First-principles data

AlN (wurtzite), Gd content 8.33% of cation sites, (0001) film, +3% epitaxial strain, one Al$_{44}$Gd$_{4}$N$_{48}$ SQS supercell by r2SCAN+rVV10 (remark: not checked against measurements) -> piezoelectrically stiffened longitudinal sound velocity along the c axis 9.13 km s⁻¹
(Mg, Zr)-codoped w-AlN with Mg on 8.33% and Zr on 8.33% of cation sites, no applied stress, one SQS realization with cell contents Al$_{40}$Mg$_{4}$Zr$_{4}$N$_{48}$ by HSE06 -> piezoelectrically stiffened longitudinal sound velocity along the c axis 9.81 km s⁻¹
(Mg, Mo)-codoped w-AlN with Mg on 25% and Mo on 8.33% of cation sites, no applied stress, one SQS realization with cell contents Al$_{32}$Mg$_{12}$Mo$_{4}$N$_{48}$ by HSE06 -> piezoelectrically stiffened longitudinal sound velocity along the c axis 9.02 km s⁻¹
Al$_{0.75}$Sc$_{0.25}$N (wurtzite), B content 12.5% of cation sites, no applied stress, one SQS realization with cell contents Al$_{30}$Sc$_{12}$B$_{6}$N$_{48}$ by HSE06 -> piezoelectrically stiffened longitudinal sound velocity along the c axis 9.33 km s⁻¹
AlN (wurtzite), Sc content 41.7% of cation sites, (0001) film, +1% epitaxial strain, one Al$_{28}$Sc$_{20}$N$_{48}$ SQS supercell by r2SCAN (remark: not checked against measurements) -> piezoelectrically stiffened longitudinal sound velocity along the c axis 8.17 km s⁻¹
wz-AlN:La (16.7 at.% of cations) with La in unbroken [0001] columns, Al$_{40}$La$_{8}$N$_{48}$ supercell, zero stress by HSE06 -> piezoelectrically stiffened longitudinal sound velocity along the c axis 9.41 km s⁻¹
(Ca, Hf)-codoped w-AlN with Ca on 8.33% and Hf on 8.33% of cation sites, (0001) film, +3% epitaxial strain, one Al$_{40}$Ca$_{4}$Hf$_{4}$N$_{48}$ SQS supercell by r2SCAN+rVV10 (remark: not checked against measurements) -> piezoelectrically stiffened longitudinal sound velocity along the c axis 8.42 km s⁻¹
(Zn, W)-codoped w-GaN with Zn on 12.5% and W on 4.17% of cation sites, no applied stress, one SQS realization with cell contents Ga$_{40}$Zn$_{6}$W$_{2}$N$_{48}$ by HSE06 (remark: not checked against measurements) -> piezoelectrically stiffened longitudinal sound velocity along the c axis 7.43 km s⁻¹